Q: What does HSE06 give for Sc6FeSe2 (space group P-62m) (remark: doubtful: it includes the strain energy of another functional's geometry)?
A: The formation energy per atom is -0.6 eV per atom.

Q: What does OFR2 give for orthorhombic Ca₂Pd₂Ag (space group No. 71) (remark: doubtful: it includes the strain energy of another functional's geometry)?
A: The formation energy per atom is -0.6 eV per atom.

Task: estimate the PET-OMAD-S (machine-learned potential) result for orthorhombic Ag₃GaAl₂ (space group No. 59).
Answer: formation energy per atom -0.1 eV per atom

Task: estimate the rVV10 result for a two-dimensional (2D) nanosheet of monoclinic Nb₃ReSe₈ (space group No. 8) (1 layer).
Answer: formation energy per atom -0.6 eV per atom

Task: estimate the rSCAN result for cubic YLuF₆ (space group No. 225).
Answer: formation energy per atom -4.4 eV per atom

Task: estimate the r²SCAN+D3(BJ) result for HfSnSSe3 (space group Pm).
Answer: formation energy per atom -1.0 eV per atom

Q: What does LDA give for Co7PdNi2 (space group P3m1) (remark: doubtful: it includes the strain energy of another functional's geometry)?
A: The formation energy per atom is 0.1 eV per atom.

Q: What does HSE06 give for monoclinic Ir₇Rh₃ (space group No. 12) (remark: doubtful: it includes the strain energy of another functional's geometry)?
A: The formation energy per atom is 0.0 eV per atom.

Task: estimate the rev-vdW-DF2 result for orthorhombic Nb₂WSiGe (space group No. 26) (remark: doubtful: it includes the strain energy of another functional's geometry).
Answer: formation energy per atom -0.3 eV per atom

Task: estimate the vdW-DF3-opt1 result for trigonal Pt₉LiAg₂ (space group No. 164).
Answer: formation energy per atom -0.1 eV per atom

Q: What does PBEsol give for Rb2RhCo2S4 (space group Fmmm)?
A: The formation energy per atom is -0.7 eV per atom.

Q: What does HSE06 give for trigonal Ta₂Nb₂Cr₃ (space group No. 156)?
A: The formation energy per atom is 0.5 eV per atom.

Task: estimate the MS-PBEl result for monoclinic Sn₃PtS₈ (space group No. 10) (remark: doubtful: it includes the strain energy of another functional's geometry).
Answer: formation energy per atom -0.3 eV per atom

Task: estimate the rVV10 result for monoclinic Ta₂PdS₆ (space group No. 12).
Answer: formation energy per atom -1.0 eV per atom

Q: What does OFR2 give for orthorhombic Sc₂SiGeO₇ (space group No. 74) (remark: doubtful: it includes the strain energy of another functional's geometry)?
A: The formation energy per atom is -2.9 eV per atom.

Task: estimate the PBEsol result for TaCrGaC (space group P-3m1).
Answer: formation energy per atom -0.4 eV per atom

Task: estimate the r²SCAN+SOC result for hexagonal HfV₆Ge₆ (space group No. 191) (remark: doubtful: it includes the strain energy of another functional's geometry).
Answer: formation energy per atom -0.5 eV per atom

Q: What does SOGGA give for rhombohedral BaPd₂Ga (space group No. 166) (remark: doubtful: it includes the strain energy of another functional's geometry)?
A: The formation energy per atom is -0.6 eV per atom.

Task: estimate the MACE-MPA-0 (machine-learned potential) result for cubic Sr₂ZrTaO₆ (space group No. 225).
Answer: formation energy per atom -3.2 eV per atom

Q: What does PBEsol give for orthorhombic Ta₂NbP (space group No. 63)?
A: The formation energy per atom is -0.7 eV per atom.

Task: estimate the SOGGA result for tetragonal NiAu₄Zn₃ (space group No. 123) (remark: doubtful: it includes the strain energy of another functional's geometry).
Answer: formation energy per atom -0.2 eV per atom

Q: What does r2SCAN give for triclinic AlGa₄NP₄ (space group No. 1)?
A: The formation energy per atom is -0.6 eV per atom.

Task: estimate the BEEF-vdW result for orthorhombic ordered PbS₀.₅Se₀.₅ (space group No. 69) (remark: doubtful: it includes the strain energy of another functional's geometry).
Answer: formation energy per atom -0.6 eV per atom

Q: What does PBEsol give for trigonal Mg₂Pd₃Sn (space group No. 164)?
A: The formation energy per atom is -0.7 eV per atom.

Task: estimate the PBEsol result for monoclinic CaMgLa₄Se₆ (space group No. 10).
Answer: formation energy per atom -1.9 eV per atom

Q: What does r2SCAN give for cubic Ti₄Au₄AlTl₃ (space group No. 215)?
A: The formation energy per atom is -0.2 eV per atom.

Task: estimate the r²SCAN+D4 result for tetragonal La₅Cu₄Zn (space group No. 123) (remark: doubtful: it includes the strain energy of another functional's geometry).
Answer: formation energy per atom -0.1 eV per atom

Q: What does PBEsol give for WB4 (space group Immm)?
A: The formation energy per atom is -0.2 eV per atom.

Q: What does r²SCAN+D3(BJ)-ATM give for monoclinic Ca₂Sc₃Se₆ (space group No. 12)?
A: The formation energy per atom is -2.1 eV per atom.

Task: estimate the LDA result for monoclinic ordered Hf₀.₇₅Zr₀.₂₅IrSn (space group No. 6) (remark: doubtful: it includes the strain energy of another functional's geometry).
Answer: formation energy per atom -0.5 eV per atom

Q: What does r²SCAN+D3(BJ) give for monoclinic Sb₂STe₂ (space group No. 6)?
A: The formation energy per atom is -0.2 eV per atom.

Task: estimate the SOGGA result for tetragonal Sc₅P₄O (space group No. 79) (remark: doubtful: it includes the strain energy of another functional's geometry).
Answer: formation energy per atom -1.8 eV per atom